First-principles data

Crystal & Case & Functional & Remark & Result \\
\hline
antipolar orthorhombic (Pbca) ZrO2 with In on 6.25% of the cation sites and compensating vacancies on 1.56% of the O sites & clamped to the polar phase's (001) plane at -2% biaxial strain, in its own lowest orientation, one quasi-random Zr30In2O63 cell & r2SCAN+rVV10 & not checked against measurements & calculated band gap (counting any defect levels) 3.83 eV \\
amorphous Ga-Zn oxide (Ga:Zn = 1:1) & O atom (bonded to 2 Ga and 1 Zn; 2.64 Å from the defect) at interstitial H (charge +1; as a hydroxyl; nearest metals Zn at 2.3 Å, Zn at 2.3 Å, Ga at 2.4 Å, Zn at 2.5 Å and Ga at 3.0 Å) & LAK on r2SCAN geometries & such values missed their lab check; a learned potential made the glass & quadrupole coupling C_Q of ¹⁷O 4.44 MHz \\